First-principles data

Crystal & Symmetry & Case & Method & Remark & Result \\
\hline
gaseous OtBu⁻ & - & singlet, anion of: tert-butoxyl radical & ωB97X-D3(BJ) & - & Hirshfeld charge on each CH3 group -0.12 e; Hirshfeld charge on the C atom that bears no H -0.06 e; Hirshfeld charge on the O atom -0.56 e \\
CuAl & C2/m, No. 12 & Ru substituting for Cu, the 2a Cu site, cell with β = 125° & r²SCAN & not checked against measurements & formation energy relative to that of Ru's most stable site (extreme Cu-rich limit, where a native defect costs no energy) 0.49 eV; formation energy relative to that of Ru's most stable site (extreme Al-rich limit, where a native defect costs no energy) 0.49 eV; formation energy relative to that of Ru's most stable site (chemical potentials midway between their two extremes) 0.49 eV \\
the reaction C6H6* + O* → cyclo[CCHCHCHCHCH]* + OH* on Ir(111) & - & - & RPBE//rev-vdW-DF2 & not checked against measurements & reaction energy (each species adsorbed separately) 0.80 eV \\
diamond-cubic germanium & - & Ru at an interstitial site, in the growth that favours it most, with chemical potentials relative to the elements of -0.82 eV for Ru & r2SCAN with HSE06 band edges & an unsure finite-size correction; a lower state may be missing; not checked against measurements & formation energy with Fermi level at valence band top (charge 0) 4.12 eV; formation energy with Fermi level at valence band top (charge -1) 4.50 eV; formation energy with Fermi level at valence band top (charge -2) 5.36 eV; formation energy with Fermi level in mid gap 4.12 eV \\
fluorosilicate glass (SiOF) with 7% F (modelled as Si36F8O68) & - & one H2 molecule & r2SCAN on r2SCAN+rVV10 geometries & not checked against measurements; the glass is a bond-switching model & barrier to permeation (highest point of the easiest path through the glass, relative to the free gas, median over 5 cells) 0.28 eV; barrier to diffusion (highest point of the easiest path through the glass, relative to the lowest site, median over 5 cells) 0.32 eV \\
elementary step cyclo[CCHCH(O)CHCHCH]* → cyclo[CCCH(O)CHCHCH]* + H* on the Mo(110) surface & - & - & harmonic transition-state theory on optB88-vdW//rev-vdW-DF2 & the same calculation in rev-vdW-DF2 missed its lab check on barriers & log10 of the forward rate constant in s⁻¹ (200 °C) 2.1; log10 of the forward rate constant in s⁻¹ (300 °C) 4.1; log10 of the forward rate constant in s⁻¹ (400 °C) 5.5; log10 of the backward rate constant in s⁻¹ (300 °C, per site at unit coverages) 2.8 \\
α-quartz silica & - & B substituting for Si, charge 0, spin 1/2, about C1 symmetry & HSE06 & - & net spin on all the B atoms 0.00 electrons; net spin on all the O atoms 1.00 electrons; net spin on all the Si atoms 0.00 electrons \\
V_O defect in amorphous InGaZnO$_4$ generated with a cooling rate of 3 K/ps & - & 168-atom sample no. 5 & HISS + transition-state theory with r2SCAN prefactors & a learned potential made the glass; not checked against measurements & log10 of the defect's diffusivity in cm²/s (at 100 °C, Fermi level at the conduction band minimum, with trapping at charge 0) -23.3; log10 of the defect's diffusivity in cm²/s (at 200 °C, Fermi level at the conduction band minimum, with trapping at charge 0) -18.9; log10 of the defect's diffusivity in cm²/s (at 300 °C, Fermi level at the conduction band minimum, with trapping at charge 0) -16.0; log10 of the defect's diffusivity in cm²/s (at 400 °C, Fermi level at the conduction band minimum, with trapping at charge 0) -13.9 \\